First-principles data

We ran HISS on interstitial H near the interface of Al2O3 on Ge(001) (5.8 Å into the amorphous Al2O3 from interface 2, the lower (001) face of Ge against Al2O3, bonded to 1 O at charge +1, bonded to 2 Al at charge -1) (remark: one site in one model; one charge is only metastable; includes a wider rearrangement of the stack; its depth differs with its charge; the same calculation in HSE06 missed its lab check) and found that its thermodynamic charge-state transition energy (+1/-1) from the top of the germanium valence band is 1.97 eV. When P on In's site next to Si on In's site in zinc-blende InP (space group F-43m) (charge +2, spin 1/2, about Cs symmetry, nucleus: In with 4 P at 2.54 to 2.63 Å, 6.7 Å from the atom with the most spin) is calculated with HSE06 (remark: the isotropic part lacks core polarization), the indium-115 isotropic HFC constant is 125 MHz and the b(¹¹⁵In) (A∥ = a + 2b) is 12.2 MHz. We ran r²SCAN-D4/SMD//B3LYP-D4 on NH4⁺-assisted cleavage by F⁻ of the Si–Ge bond in a SiH2(GeH3)-GeH3 cluster representing SiGe in water (3 additional explicit water molecules, 1 M preassociated etchant, associative pathway) (remark: this method missed its lab check; the change with temperature is unreliable; ωB97M-V's barriers for Ge and SiGe are far above those from measured etch rates) and found that its log10 of the per-bond transition state theory rate in s⁻¹ at 80 °C with 1 M preformed etchant complex is -1.0. When Ga at the Ge position next to H at an interstitial site in rutile GeO2 (space group #136) (charge 0, atom: O with 1 H at 0.99 Å, 2 Ge at 1.98 to 2.01 Å and 1 Ga at 2.06 Å, 1.0 Å from the defect) is calculated with HSE06 ΔSCF on r²SCAN geometries (remark: such values missed their lab check), the ΔEB(O 1s) relative to the perfect crystal is 1.68 eV.